1. N2O* dissociating to N2* + O* on Rh(111) at 2.5 Me-amd/nm², 1.57 nm² cell, Me-amd: N,N'-dimethylacetamidinate: rev-vdW-DF2 (remark: not checked against measurements) reaction energy (each species adsorbed separately) -2.35 eV
2. porous OSG (SiCOH) with CH3/Si = 2/3 (Si27C18O45H54 cell), reaction Si-CH3 + HBr → Si-Br + CH4 of one molecule with one Si-CH3 bond, avg. over 3 typical bond sites: r2SCAN on r2SCAN+rVV10 geometries (remark: the same calculation in r2SCAN+rVV10 missed its lab check on reaction energies; the glass is a bond-switching model) reaction energy (from the free gas and the empty glass, with the by-product removed to the gas, negative if favourable) -0.97 eV
3. Si(100)-(2×1):Cl with one Cl on each dimer atom, etch step Cl(g) → Cl (on its neighbour Si), with the surface's Si-Si parted (the first reaction of Cl• near the C-Si back bond of (*Si)2CCl2; once the site has reacted with 1 Cl2; C in place of the reacting Si atom), 1.18 nm² surface cell: rev-vdW-DF2//r2SCAN+rVV10 (remark: not checked against measurements; includes the strain of a crowded layer; the path was followed in a higher electronic state; without the halogen atom's spin-orbit coupling) reaction energy (from the separated reactants to the product) -1.59 eV
4. conversion of surface-bound cyclo[CCH(O)CHCHCH] to cyclo[C(O)CCHCHCH] by O adatoms, with OH* as co-product, on Cu(111): RPBE//rev-vdW-DF2 (remark: not checked against measurements) reaction energy (each species adsorbed separately) -0.48 eV
5. the reaction CH3OH* → CH2OH* + H* on Sc/Si-terminated ScSi(010) (axes c < a < b): r2SCAN+rVV10//rev-vdW-DF2 (remark: not checked against measurements) reaction energy (each species adsorbed separately) -0.07 eV
6. the reaction CH3CH(CH3)NCHCH3* → CH3CH(CH3)NCCH3* + H* on Al/Cu-terminated θ-CuAl2(101): rev-vdW-DF2 (remark: not checked against measurements) reaction energy (each species adsorbed separately) 0.07 eV
7. OH-terminated amorphous SiO2 (4.1 OH nm⁻²), reaction O-H* + MgCp2 → O-Mg(C5H5)* + CpH (first ligand exchange), 1.45 nm² supercell: RPBE//r2SCAN+rVV10 (remark: not checked against measurements; one patch of a glass that a learned potential made; the reference surface relaxed to a lower form) reaction energy (from the separated reactants to the separated products) -0.36 eV, reaction energy (from the separated reactants to the separated products, at the best site found) -0.32 eV, reaction energy (from the separated reactants to the adsorbed products, before desorption) -0.32 eV, desorption energy of the gaseous product -0.04 eV
8. bare Ge(100), with buckled dimers (p(2×2)), reaction Sn(NMe2)4 → Sn(NMe2)3* + NMe2* (dissociative adsorption), 1.28 nm² cell: r2SCAN+rVV10 (remark: not checked against measurements) reaction energy (from the separated reactants to the product) -3.81 eV, reaction energy (from the separated reactants to the product, at the best site found) -4.21 eV
9. reaction Si3H8* → SiH3SiHSiH3* + H* on Si-terminated IrSi(011) (axes b < a < c) precovered with 2.5 CH2CHCH2 per nm², surface cell area 1.57 nm²: r2SCAN+rVV10//rev-vdW-DF2 (remark: not checked against measurements; it may split as it lands; the layer rearranges into a higher form than its reference, and a lower one may exist; an adsorbate has partly split) reaction energy (each species adsorbed separately) -1.70 eV
10. hydroxylated anatase TiO2(001) with 4.7 terminal OH/nm², reaction O-H* + O-TiI3* → (O)2TiI2* + HI (later ligand exchange; following O-H* + TiI4 → O-TiI3* + HI; the grafted Ti is bonded to one O and one OH of the surface), 1.28 nm² surface cell: RPBE//r2SCAN+rVV10 (remark: not checked against measurements) reaction energy (to the separated products) -0.28 eV, reaction energy (to the adsorbed products, before desorption) -0.14 eV, desorption energy of the gaseous product -0.14 eV
11. hydroxylated α-Al2O3(0001) slab carrying 15.3 bridging OH groups per square nanometre, reaction O-H* + O-Zr(OH)3* → (O)2Zr(OH)2* + H2O (condensation; following O-H* + ZrCl4 → O-ZrCl3* + HCl and then O-ZrCl3* + H2O → O-ZrCl2(OH)* + HCl and then O-ZrCl2(OH)* + H2O → O-ZrCl(OH)2* + HCl and then O-ZrCl(OH)2* + H2O → O-Zr(OH)3* + HCl; the grafted Zr is bonded to one O and two OH of the surface), 1.37 nm² supercell: r2SCAN+rVV10 (remark: not checked against measurements) reaction energy (to the separated products) 1.45 eV, reaction energy (to the separated products, at the best site found) 1.10 eV, reaction energy (to the adsorbed products, before desorption) 0.35 eV, desorption energy of the gaseous product 1.09 eV
12. reaction CNH2* → NH2* + C* on Al/Cu-terminated η2-CuAl(001) (axes b < c < a): RPBE//rev-vdW-DF2 (remark: not checked against measurements) reaction energy (each species adsorbed separately) -0.98 eV
13. elementary step CH3CH2CH2* → CH3CHCH2* + H* at the Co/Si-terminated (110) surface of CoSi2: optB88-vdW//rev-vdW-DF2 (remark: not checked against measurements) reaction energy (each species adsorbed separately) -0.08 eV
14. H loss from adsorbed NH3 to give NH2* and H* on Ir(111) after preadsorption of 1.2 C5H5 per nm², surface cell area 1.61 nm²: optB88-vdW//rev-vdW-DF2 (remark: not checked against measurements) reaction energy (each species adsorbed separately) 0.26 eV
15. surface reaction Ni(CO)2_ads → Ni(CO)_ads + CO_ads on Ni2Al3(10-11), Al termination: rev-vdW-DF2 (remark: this method puts whole depositions too far uphill) reaction energy (each species adsorbed separately) 0.27 eV
16. dissociation of adsorbed SiHI3 into adsorbed SiHI2 and I on Si/Ti-terminated C54 TiSi2(131) (a < b < c setting): optB88-vdW//rev-vdW-DF2 (remark: not checked against measurements) reaction energy (each species adsorbed separately) -1.02 eV
17. elementary step RuCl2(CO)3* + AlCl3* → RuCl(CO)3* + AlCl4* on Al/Ru-terminated RuAl(110): optB88-vdW//rev-vdW-DF2 (remark: this method puts whole depositions too far uphill) reaction energy (each species adsorbed separately) -0.23 eV
18. CH3CCH3(ads) → CH3CCH2(ads) + H(ads) on Al-terminated NiAl(100): r2SCAN+rVV10//rev-vdW-DF2 (remark: not checked against measurements) reaction energy (each species adsorbed separately) -0.38 eV
19. dissociation step *Mo(CH2CHCHCH2)(CH2CHCCH2) → *Mo(CH2CHCHCH2) + *CH2CHCCH2 on O/Mo(110) with 8.0 O atoms per nm² already on the surface, surface cell area 1.12 nm²: optB88-vdW//rev-vdW-DF2 (remark: this method puts whole depositions too far uphill; the layer rearranges into a higher form than its reference, and a lower one may exist) reaction energy (each species adsorbed separately) -0.09 eV
20. on-surface decomposition of Al(N(CH3)2)3F* to Al(N(CH3)2)2F* and N(CH3)2* on the Al-terminated D023 ZrAl3(110) slab: RPBE//rev-vdW-DF2 (remark: this method puts whole depositions too far uphill) reaction energy (each species adsorbed separately) -1.48 eV
21. the reaction NiCl* → Ni* + Cl* on Si-terminated NiSi2(111) precovered with 15.6 Ni per nm², 1.15 nm² cell: rev-vdW-DF2 (remark: this method puts whole depositions too far uphill) reaction energy (each species adsorbed separately) 0.61 eV
22. amorphous hydrogenated silicon carbonitride (a-SiCN:H) containing 21 at.% hydrogen (Si46N32C26H28 model), reaction Si-N + H2 → Si-H + H-N of one molecule with one Si-N bond, at one 1.84 Å bond picked for a low product, with the attacked Si bonded to 1 N and 3 C, and the leaving N to 3 Si at angles of 84° and 132° to the bond: r2SCAN+rVV10 (remark: this method missed its lab check on reaction energies; the glass is a bond-switching model; this glass's gap and easiest reactions may be those of defects) reaction energy (from the free gas and the empty glass, negative if favourable) -0.89 eV
23. otherwise unpassivated InP(110) surface, reaction AsH2* + H* → AsH* + H2(g) (elimination from an adsorbed fragment; the group's H leaves with the other site's H, and its As atom bonds to that site) at two bonded surface atoms (In-AsH2 and P-H), 1.47 nm² surface cell: HSE06-D3(BJ)//r2SCAN+rVV10 (remark: not checked against measurements; the surface rearranged as it relaxed) reaction energy (to the separated products) 1.07 eV, reaction energy (to the adsorbed products, before desorption) 1.01 eV, desorption energy of the gaseous product 0.06 eV
24. SiOₓ glass (x = 1.75, simulated as Si40O70), reaction Si-O + HBr → Si-Br + H-O of one molecule with one Si-O bond, for cleavage of one representative 1.63 Å bond between the attacked Si, bound to 3 O and 1 Si, and the leaving O, bridging 2 Si at 147°: rev-vdW-DF2 on r2SCAN+rVV10 geometries (remark: the same calculation in r2SCAN+rVV10 missed its lab check on reaction energies; the glass is a bond-switching model; the attacked bond doesn't fully break) reaction energy (from the free gas and the empty glass, negative if favourable) 1.14 eV